Calculated properties

a (010)-oriented N3WY surface (Ama2) (thickness t = 7.2 Å) was studied in HSE06, where its E_vac − E_CBM equals 2.50 eV.
Within HISS, a (110) film of Mg2Sc2MnS6 (about 10 Å thick (on the ordered crystal's own axes), with Te for the outermost S) is found to have an E_vac − E_CBM of 3.87 eV.
Within PBEsol, a (001)-oriented Bi3S6Sc surface (P21/m) (thickness t = 11.0 Å) is found to have an E_vac − E_CBM of 3.83 eV.
Within HSE06, a (010)-oriented Ba2HgPSb surface (P21/m) (thickness t = 11.7 Å) is found to have an E_vac − E_CBM of 2.89 eV.
a (10-10)-oriented NaPRb2 surface (P63/mmc) (thickness t = 13.7 Å) was studied in r²SCAN+SOC, where its E_vac − E_CBM equals 2.19 eV.
A slab cut parallel to the (111) plane of Fr2I6Pt (approximately 13 Å thick, indexed in the unit cell of the ordered structure) was studied in PBEsol, where its E_vac − E_CBM equals 4.66 eV.
a (110)-oriented Ga2SeSi surface (I-42d) (thickness t = 4.0 Å) was studied in optPBE-vdW, where its E_vac − E_CBM equals 4.00 eV.
The (0001) surface of Cs2CeCl6 (P-3m1) (18.0 Å film) was studied in PBEsol+U, where its E_vac − E_CBM equals 4.56 eV.
a (010)-oriented ordered Mg0.2Cd0.8Se surface (Cm) (thickness t = 6.4 Å) was studied in PBEsol, where its E_vac − E_CBM equals 4.03 eV.
The (110) surface of ZrSnTe4 (Imma) (11.2 Å film) was studied in r²SCAN+SOC, where its E_vac − E_CBM equals 5.21 eV.
a (001)-oriented GeHfO4 surface (P21212) (thickness t = 11.0 Å) was studied in MS0, where its E_vac − E_CBM equals 2.05 eV.
Within HSE06, the (100) surface of Ca2CdAsSb (Cmc21) (4.4 Å film) is found to have an E_vac − E_CBM of 3.09 eV.
a (11-20)-oriented Cs2I3K surface (P-3m1) (thickness t = 10.5 Å) was studied in HSE12, where its E_vac − E_CBM equals 1.38 eV.
Within r²SCAN+D3(BJ), a two-dimensional (2D) nanosheet of MoSSe (Pnnm) (1-layer) is found to have an E_vac − E_CBM of 4.12 eV.
Within rVV10, a two-dimensional (2D) nanosheet of HfS3SeZr (C2/m) (2L) is found to have an E_vac − E_CBM of 5.36 eV.
Within HISS, the (110) surface of LiGaO2 (I-42d) (7.9 Å film) is found to have an E_vac − E_CBM of 2.71 eV.
Within PBEsol, a (001)-oriented GaInTe3 surface (P21/c) (thickness t = 22.1 Å) is found to have an E_vac − E_CBM of 4.41 eV.
Within HSE06, the (11-20) surface of Ga4BP4Sb (R3m) (3.8 Å film) is found to have an E_vac − E_CBM of 3.72 eV.
a (100)-oriented Ba2HIO surface (C2/m) (thickness t = 12.2 Å) was studied in PBEsol, where its E_vac − E_CBM equals 1.39 eV.
a (001)-oriented Cl4Cu2KLi surface (I222) (thickness t = 8.0 Å) was studied in mBEEF (remark: doubtful: the result may owe much to the strain of another method's geometry), where its E_vac − E_CBM equals 2.75 eV.
Experimentally, CuInS2 (chalcopyrite, I-42d) has an electron affinity of 4.04 eV. Within r2SCAN, a (010)-oriented CuInS2 surface (Pna21) (thickness t = 7.7 Å) is found to have an E_vac − E_CBM of 4.26 eV.
Within optB88-vdW, a (010)-oriented AuSe3SrY surface (P21/m) (thickness t = 4.1 Å) is found to have an E_vac − E_CBM of 4.00 eV.
a (100)-oriented CuGe2P3 surface (Imm2) (thickness t = 7.6 Å) was studied in HSE06, where its E_vac − E_CBM equals 4.98 eV.
Within HISS+SOC, the (100) surface of KCaClBr2 (Cmcm) (8.4 Å film) is found to have an E_vac − E_CBM of 2.01 eV.